Simulation summary

1. (benzene)(1,3-cyclohexadiene)ruthenium adsorbed on bare monoclinic WO3(001), coverage 0.92 per nm², intact: rev-vdW-DF2//r²SCAN+rVV10 (remark: not checked against measurements; the gap nearly closes, so it's sensitive to the cell and method) ΔE<sub>ads</sub> (negative means binding) -1.23 eV
2. NO on bare h-La<sub>2</sub>O<sub>3</sub>(0001), coverage 0.83 per nm², intact: r²SCAN+rVV10 (remark: not checked against measurements) ΔE<sub>ads</sub> (negative means binding) -0.40 eV
3. Cl<sub>2</sub>/In<sub>0.5</sub>Ga<sub>0.5</sub>As(110), clean surface, coverage 0.69 per nm², intact: RPBE-D3//r²SCAN+rVV10 (remark: the same calculation in r2SCAN+rVV10 missed its lab check; the alloy is an ordered stand-in; at best metastable, as a reacted form is lower in r2SCAN+rVV10) ΔE<sub>ads</sub> (negative means binding) -0.68 eV
4. ZrBr3 adsorbed on Al-terminated D023-ZrAl3(110): rev-vdW-DF2 (remark: this method missed its lab check) binding energy to the surface (negative if bound) -3.09 eV, formation energy (reference species: Zr(s), HBr(g), H<sub>2</sub>(g)) -5.81 eV
5. Ni(EtCp)2 adsorbed on Ni/Si-terminated NiSi(111) precovered with 2.6 N(CH3)2 per nm², 1.54 nm² cell: r²SCAN+rVV10//rev-vdW-DF2 (remark: the same calculation in rev-vdW-DF2 missed its lab check on clean surfaces) binding energy to the surface (negative if bound) -1.42 eV, adsorption energy difference from the bare surface (positive if weaker) 0.61 eV
6. atomic F adsorbed on Si-terminated Mo3Si(110) precovered with 17.7 Si per nm², 1.35 nm² cell: rev-vdW-DF2 (remark: this method missed its lab check on clean surfaces; the search may have missed a lower arrangement of the layer) binding energy to the surface (negative if bound) -5.43 eV, adsorption energy difference from the bare surface (positive if weaker) -0.33 eV
7. CF<sub>2</sub> on GaN(0001) with 75% of the top-layer Ga atoms bonded to H, coverage 0.95 per nm², intact: rev-vdW-DF2//r²SCAN+rVV10 (remark: not checked against measurements; the slab has an unscreened polarization field; at best metastable, as a reacted form is lower in r2SCAN+rVV10) ΔE<sub>ads</sub> (negative means binding) -1.06 eV
8. adsorbed CH<sub>3</sub> on tetragonal WSi<sub>2</sub>(112) (Si termination, Si precoverage 14.5 nm⁻²), 1.24 nm² cell: r²SCAN+rVV10//rev-vdW-DF2 (remark: the same calculation in rev-vdW-DF2 missed its lab check on clean surfaces; the surface itself rearranges; an adsorbed state may be short-lived; the search may have missed a lower arrangement of the layer) binding energy to the surface (negative if bound) -3.08 eV, adsorption energy difference from the bare surface (positive if weaker) -0.21 eV
9. 2,4-pentanedione (enol form) adsorbed on the bare (110) surface of GaP, coverage 0.80 per nm², intact: HSE06-D3//r²SCAN+rVV10 (remark: the same calculation in r2SCAN+rVV10 missed its lab check) ΔE<sub>ads</sub> (negative means binding) -1.18 eV
10. SiH3(NiPr2) adsorbed on hydroxylated monoclinic HfO2(001), with 7.6 bridging OH per nm², coverage 0.95 per nm², intact: HSE06-D3//r²SCAN+rVV10 (remark: not checked against measurements) ΔE<sub>ads</sub> (negative means binding) -1.26 eV
11. NH<sub>3</sub>* on Rh(211) at an acac precoverage of 1.7 nm⁻², 1.78 nm² cell, acac: acetylacetonate: rev-vdW-DF2 (remark: this method missed its lab check on clean surfaces) binding energy to the surface (negative if bound) -1.37 eV
12. Ru(Me-amd)2(CO)2 adsorbed on Al-terminated RuAl(100) precovered with 1.9 Me-amd per nm², 1.61 nm² cell, Me-amd: N,N'-dimethylacetamidinate: RPBE//rev-vdW-DF2 (remark: the same calculation in rev-vdW-DF2 missed its lab check on clean surfaces) binding energy to the surface (negative if bound) 1.49 eV, adsorption energy difference from the bare surface (positive if weaker) 1.56 eV
13. AlH3(N(CH3)3) adsorbed on Al/Ni-terminated NiAl(110) precovered with 0.6 iPr-amd per nm², 1.64 nm² cell, iPr-amd: N,N'-diisopropylacetamidinate: rev-vdW-DF2 (remark: this method missed its lab check on clean surfaces) binding energy to the surface (negative if bound) -1.90 eV
14. Al(CH<sub>3</sub>)<sub>3</sub> on Al<sub>3</sub>Ta(110) with Al termination and an Ta precoverage of 17.9 per nm², 1.4 nm² cell: RPBE//rev-vdW-DF2 (remark: the same calculation in rev-vdW-DF2 missed its lab check on clean surfaces; an adsorbed state may be short-lived; it may split as it lands) binding energy to the surface (negative if bound) -1.83 eV
15. adsorbed HN(CH<sub>3</sub>)<sub>2</sub> on the Al/Cu-terminated (001) facet of the η2 phase of CuAl (lattice parameters a > c > b): r²SCAN+rVV10//rev-vdW-DF2 (remark: the same calculation in rev-vdW-DF2 missed its lab check) binding energy to the surface (negative if bound) -1.52 eV, energy of formation from CH<sub>4</sub>(g), NH<sub>3</sub>(g) and H<sub>2</sub>(g) 0.59 eV
16. F<sub>2</sub> on fluorinated rutile SnO<sub>2</sub>(110) (4.7 terminal F and 4.7 bridging F per nm²), coverage 0.78 per nm², intact: r²SCAN+rVV10 (remark: not checked against measurements; depends on the slab's thickness) ΔE<sub>ads</sub> (negative means binding) -0.19 eV